First-principles data

Calculations on the gas-phase dissociative electron attachment e⁻ + V(NMe2)2 → V(NMe2) + NMe2⁻ with ωB97M-V//ωB97X-D3(BJ) (remark: not checked against measurements) yield a thermochemical threshold energy at 0 K of 2.70 eV.
Calculations on dissociative ionization of gaseous MoOF₃ into MoF₃ + O⁺ + 2 e⁻ by electron impact with PBE0-D3(BJ)//ωB97X-D3(BJ) (remark: not checked against measurements) yield a thermochemical threshold energy at 0 K of 19.62 eV.
With r2SCAN-D4//ωB97X-D3(BJ), we obtain for the gas-phase dissociative ionization e⁻ + pyrrole → C4H4N (SMILES C1=C[N]C=C1) + H⁺ + 2 e⁻ a thermochemical threshold energy at 0 K of 17.52 eV.
With r2SCAN-D4//ωB97X-D3(BJ), we obtain for the gas-phase dissociative electron attachment e⁻ + iBu → CH3CH(CH)CH3⁻ + H (parent molecule: isobutyl radical) (remark: not checked against measurements) a thermochemical threshold energy at 0 K of 3.98 eV.
With B2GP-PLYP-D3(BJ)//ωB97X-D3(BJ), we obtain for the gas-phase dissociative ionization e⁻ + MoCl3(OtBu) → MoCl3 + OtBu⁺ (rearranged) + 2 e⁻ (remark: not checked against measurements) a thermochemical threshold energy at 0 K of 9.54 eV.
Calculations on the gas-phase dissociative ionization e⁻ + SiH2(NHtBu) → SiH2⁺ + NHtBu + 2 e⁻ with PBE0-D3(BJ)//ωB97X-D3(BJ) (remark: not checked against measurements) yield a thermochemical threshold energy at 0 K of 12.27 eV.
With r2SCAN-D4//ωB97X-D3(BJ), we obtain for the gas-phase dissociative ionization e⁻ + AsHMe2 → AsMe2 + H⁺ + 2 e⁻ (remark: not checked against measurements) a thermochemical threshold energy at 0 K of 16.57 eV.
With PBE0-D3(BJ)//ωB97X-D3(BJ), we obtain for the gas-phase dissociative electron attachment e⁻ + AlCl3(NCMe) → AlCl2(NCMe) + Cl⁻ (NCMe: acetonitrile) (remark: not checked against measurements) a thermochemical threshold energy at 0 K of 1.65 eV.